Simulation summary

Crystal  Symmetry  System  Method  Remark  Result
Si0.5Ge0.5(100)-(2×1), with one H on each dimer atom  -  etch step (*Ge)GeH3 + *Ge-H → *Ge + *Ge + GeH4(g) (GeH4 leaving, with a neighbour's H; once the site has reacted with 2 H2), 1.22 nm² cell  HSE06-D3(BJ)//r2SCAN+rVV10  its k-points omit Γ, so the gap may be too wide; may include the relief of strain in an etched pit; one random arrangement of the alloy  theoretical gap of the thin slab with its surface states (after the step, with any gaseous product gone) 0.98 eV; highest occupied level of the slab (after the step, with any gaseous product gone, relative to vacuum) -5.34 eV; lowest unoccupied level of the slab (after the step, with any gaseous product gone, relative to vacuum) -4.36 eV
CuAu-I ordered InGaAs2  -  pair made of S incorporated on the As sublattice and H in an interstitial position, atomically ordered alloy, global-minimum geometry for each charge state q  r²SCAN  the pair may not be bound; not checked against measurements  lowest principal value of the elastic dipole (positive if it expands the crystal) (charge +2, Fermi level at the valence band top) 1.4 eV; middle principal value of the elastic dipole (positive if it expands the crystal) (charge +2, Fermi level at the valence band top) 5.6 eV; highest principal value of the elastic dipole (positive if it expands the crystal) (charge +2, Fermi level at the valence band top) 10.7 eV
RuO2  P42/mnm  P_i migration, highest saddle point along the three-dimensional migration path, P with 5 O in its first coordination shell  r²SCAN  run without spin, though r2SCAN would give the crystal moments; rough, from a coarse k-mesh  relaxation volume 14.4 Å³
fluorinated m-HfO2(-111) at a coverage of 18.3 F atoms nm⁻²  -  surface F atom (bonded to Hf; 0.5 Å below the adsorbate-free surface's top heavy atom) beside intact adsorbed ClF3, surface concentration Γ = 0.76 nm⁻²  r2SCAN on r2SCAN+rVV10 geometries  the surface is metastable, as it has a lower form; partly dissociated, with a bond stretched by over 18%; a bond of the surface opens  Bader charge of F (ground state) -0.68 e; Bader charge of F (with the core hole, counting its charge) 0.04 e
pyridine adsorbed on Ge(100)-(2×1), with one SH and one H on each dimer, and every SH on the same side of the row  -  molecularly adsorbed at 0.78 per nm²  r2SCAN+rVV10  not checked against measurements; at best metastable, as a reacted form is lower in r2SCAN+rVV10  adsorption energy (negative if bound) -0.59 eV
amorphous In-Ga-Zn-O (In:Ga:Zn = 3:2:1)  -  O atom (bonded to 3 In; to 4 In without the defect; 3.94 Å from the defect) at interstitial H (charge +1; as a hydroxyl; nearest metals Ga at 2.5 Å, In at 2.7 Å, Zn at 2.8 Å, Ga at 3.1 Å and In at 3.1 Å)  r²SCAN  not checked against measurements; a learned potential made the glass; includes a lasting rearrangement of the glass; without the cell's charged background, about 0.2 eV higher per unit of positive charge; with the core hole its sign may differ  initial-state O 1s binding-energy shift (relative to its element's mean in the defect-free film) -0.61 eV; initial-state O 1s binding-energy shift (relative to the same atom without the defect) -0.40 eV
reaction Mo((CH3)3CN)2Cl2* → Mo(CH3C(CH2)(CH3)N)((CH3)3CN)Cl2* + H* on Mo(110) precovered with 14.3 Zn per nm²  -  in-plane cell area 1.75 nm²  optB88-vdW//rev-vdW-DF2  the same calculation in rev-vdW-DF2 missed its lab check on clean surfaces' barriers; an adsorbed state may be short-lived  activation barrier from the adsorbed reactant 1.79 eV
gaseous SiPhCl3  -  name: trichloro(phenyl)silane  binary-encounter-Bethe (BEB) theory on G0W0 levels//ωB97X-D3(BJ)  not checked against measurements  total electron-impact ionization cross section at 10 eV 0.0923 Å²; total electron-impact ionization cross section at 12 eV 0.782 Å²; total electron-impact ionization cross section at 15 eV 3.71 Å²; total electron-impact ionization cross section at 20 eV 9.79 Å²; total electron-impact ionization cross section at 30 eV 18.4 Å²; total electron-impact ionization cross section at 50 eV 25.1 Å²
Zn diffusing along the Ir(111)/TiN(111) CSL interface (Ti termination)  -  domain-matched at 16:13 surface unit cells, 13.9° twist, TiN carrying strains of 0.8% and 0.8%  r²SCAN  this method missed its lab check; an idealized interface; metastable, as the host can rebuild around the defect  segregation energy from its most stable site in bulk Ir (negative if bound) -0.20 eV
amorphous AlN  -  reaction Al-N + CH3OH → Al-OCH3 + H-N of one molecule with one Al-N bond, at one 1.9 Å bond picked for a low transition state, with the attacked Al bonded to 4 N, and the leaving N to 5 Al at angles of 85°, 96°, 104° and 133° to the bond, before the molecule comes  r2SCAN+rVV10  a learned potential made the glass  Bader charge of the attacked Al 2.41 e; Bader charge of the leaving N -2.46 e
clean MgO(100) surface  -  Si atom (bonded to 2 N and 2 C) of intact adsorbed SiMe2(NMe2)2, surface concentration Γ = 0.71 nm⁻²  HSE06 ΔSCF on r2SCAN+rVV10 geometries  not checked against measurements  core-level Si 2p3/2 binding-energy shift (relative to Si bonded to 2 N and 2 C in gaseous SiMe2(NMe2)2) 0.30 eV
reactant complex of the gas-phase reaction Mo(MeCp)(CO)(NO) + SiH3NHSiH3 → MoH(N(SiH3)2)(MeCp)(CO)(NO)  -  singlet; second reactant: a molecular model of an imide bridge; surface modeled: silicon nitride  PBE0-D3(BJ)//ωB97X-D3(BJ)  not checked against measurements  enthalpy at 298 K relative to the separated reactants -168.5 kJ/mol